Simulation summary

compound; case; functional; remark; ⁷¹Ga quadrupolar coupling constant C_Q [MHz]; ηQ
a-InGaO (In:Ga = 1:1); "Ga atom (bonded to 3 O and 1 H; to 4 O without the defect; 1.75 Å from the defect) at an O vacancy holding two H (charge +2; as one H on metal and a hydroxyl; the missing O was bonded to 3 Ga; nearest metals Ga at 1.9 Å, Ga at 2.0 Å, Ga at 2.4 Å, In at 3.3 Å and Ga at 3.3 Å)"; DFT (r2SCAN); "such values missed their lab check; a learned potential made the glass"; 26.7; 0.40